Ag5Cu4 (P31m, No. 157) / r2SCAN meta-GGA / density of electronic states g(E) within roughly 0.2 eV on either side of the Fermi level: 0.238 states/eV per atom
IrZn8, film, in (100) orientation,, roughly 8 Å in thickness, a {110} face of the cubic parent, outermost zinc substituted with silver / r2SCAN meta-GGA / density of electronic states g(E) within roughly 0.2 eV on either side of the Fermi level: 0.322 states/eV per atom
Nb3V (Fm-3m) / optB88-vdW / density of electronic states g(E) within roughly 0.2 eV on either side of the Fermi level: 1.677 states/eV per atom / mean Fermi speed: 4.291 10⁵ m/s
LaRhIn2 (Cmcm, No. 63) / HISS / density of electronic states g(E) within roughly 0.2 eV on either side of the Fermi level: 0.321 states/eV per atom